Calculated properties

Br2IOSb (space group C2/m) by rev-vdW-DF2 => average DOS within approximately ±0.2 eV of the Fermi level 0.359 states/eV per atom
CSi2Sn (space group Pmm2), P = 4.5 GPa by rev-vdW-DF2 (remark: doubtful: the average over energy may be far from the value at the Fermi level itself, and can even change the other way) => average DOS within approximately ±0.2 eV of the Fermi level 0.410 states/eV per atom
CuRh4Sc5 (space group P4/mmm) by DFT-r2SCAN => average DOS within approximately ±0.2 eV of the Fermi level 0.397 states/eV per atom
CNVZr (space group R3m), +1% axial strain in the [0001] direction by TPSS => average DOS within approximately ±0.2 eV of the Fermi level 0.447 states/eV per atom, average Fermi velocity 3.980 10⁵ m/s, strain-induced change in total energy 1.266 meV/atom, applied uniaxial stress (σ > 0 for tension) 3.929 GPa
Ba2MgAgAl4 (space group C2/m), +1.6% uniaxial strain along [010] by r²SCAN+SOC => average DOS within approximately ±0.2 eV of the Fermi level 0.607 states/eV per atom
GeNbW (space group P4/nmm), in the ZrWGe lattice by DFT (LDA) => average DOS within approximately ±0.2 eV of the Fermi level 0.723 states/eV per atom
Co4Ti5W (space group P4/mmm), P = 2.5 GPa by r²SCAN-L => average DOS within approximately ±0.2 eV of the Fermi level 1.028 states/eV per atom
Bi3CoCu (space group P6_3mc), in the CoCuSn3 lattice by SCAN+rVV10 => average DOS within approximately ±0.2 eV of the Fermi level 0.574 states/eV per atom
ordered Mg0.2Cd0.8O (space group I4/m), -1% axial strain in the [100] direction by DFT-PBEsol => average DOS within approximately ±0.2 eV of the Fermi level 0.131 states/eV per atom, strain-induced change in total energy 0.601 meV/atom, applied uniaxial stress (σ > 0 for tension) -1.461 GPa
Ga2MoNb2 (space group P4/mbm) by DFT-r2SCAN => average DOS within approximately ±0.2 eV of the Fermi level 0.329 states/eV per atom
CGe2Si2 (space group Imm2), -1.2% biaxial strain parallel to (100) by DFT-PBEsol => average DOS within approximately ±0.2 eV of the Fermi level 0.105 states/eV per atom, strain-induced change in total energy 2.859 meV/atom, direction-averaged in-plane stress σip (positive for tension) -2.160 GPa
BaCu2SnGe (space group I4mm), +1.2% biaxial strain in the (001) plane by DFT-r2SCAN => average DOS within approximately ±0.2 eV of the Fermi level 0.391 states/eV per atom, strain-induced change in total energy 2.214 meV/atom, direction-averaged in-plane stress σip (positive for tension) 1.332 GPa
Li4MgP2 (space group Cmmm) by rev-vdW-DF2 => average DOS within approximately ±0.2 eV of the Fermi level 0.252 states/eV per atom
CrPd6Au2 (space group C2/m) by DFT-HSE06 (remark: not the ground state) => average DOS within approximately ±0.2 eV of the Fermi level 0.403 states/eV per atom, spin polarization P close to the Fermi level 26.28 %, maximum atom-resolved spin moment 3.667 μB
Y3RhPd2Ga3 (space group P-62m), on the lattice of Sc3RhPd2Ga3 by HISS+SOC => average DOS within approximately ±0.2 eV of the Fermi level 0.448 states/eV per atom
Ta2W3 (space group R-3m), -3% axial strain in the [0001] direction by vdW-DF-cx => average DOS within approximately ±0.2 eV of the Fermi level 0.511 states/eV per atom, strain-induced change in total energy 14.89 meV/atom, applied uniaxial stress (σ > 0 for tension) -10.16 GPa